DFT results

Task: estimate the r2SCAN+rVV10 result for K4Pa3Te8U (#166).
Answer: magnitude of the Pa spin magnetic moment with spin-orbit coupling 1.38 Bohr magnetons and magnitude of the U spin magnetic moment with spin-orbit coupling 2.64 Bohr magnetons

Task: estimate the r2SCAN+rVV10 result for FeNb2Se6 (C2/m).
Answer: bulk modulus B0 40 GPa

Task: estimate the r2SCAN+U result for CrHO5P (#2).
Answer: H–O nearest-neighbor distance 0.98 Å, P–O nearest-neighbor distance 1.52 Å and Cr–O nearest-neighbor distance 1.86 Å

Task: estimate the r²SCAN result for NiBiAs (P21/c).
Answer: imaginary dielectric function ε2 (interband only) at 0.5 eV 63, imaginary dielectric function ε2 (interband only) at 0.75 eV 49, imaginary dielectric function ε2 (interband only) at 1 eV 34, imaginary dielectric function ε2 (interband only) at 1.25 eV 31, imaginary dielectric function ε2 (interband only) at 1.5 eV 32 and imaginary dielectric function ε2 (interband only) at 2 eV 32

Q: What does r²SCAN give for In3PtY8 (#186)?
A: The bulk modulus of elasticity is 56.3 GPa.

Task: estimate the r²SCAN result for Pd4Cu5 (Immm).
Answer: average Bader charge of Pd -0.23 e and average Bader charge of Cu 0.18 e

Task: estimate the r²SCAN result for Ni5P3Sr (#63).
Answer: unscreened Drude plasma energy 2.65 eV, smallest principal value of unscreened ħω_p 2.17 eV, lowest bulk plasmon energy 17.58 eV, quasi-static Q_LSPR (−ε1/ε2) at 633 nm 0.05, solar absorptance of an opaque sample 45 % and luminous transmittance T_lum for a 10 nm thin film 29 %

Task: estimate the r²SCAN result for AlCu2Pd3 (#65).
Answer: avg. Bader vol. (Pd) 17.5 Å^3, avg. Bader vol. (Cu) 11.1 Å^3 and avg. Bader vol. (Al) 5.8 Å^3

Q: What does r²SCAN give for Al9Ir3Sr2 (#15)?
A: The volume per atom is 17.6 Å3/atom.

Q: What does r²SCAN give for BCl5Sc2Y2 (#12)?
A: The Sc–B nearest-neighbor distance is 2.32 Å, the Y–B nearest-neighbor distance is 2.53 Å, the Sc–Cl nearest-neighbor distance is 2.60 Å and the Y–Cl nearest-neighbor distance is 2.74 Å.

Task: estimate the r2SCAN+U result for Ba3MnO8Ti2 (#164).
Answer: volume per atom 15.9 Å3/atom

Task: estimate the HSE06 result for Gd11Y5O24 (C2).
Answer: calculated Eg^dir 5.32 eV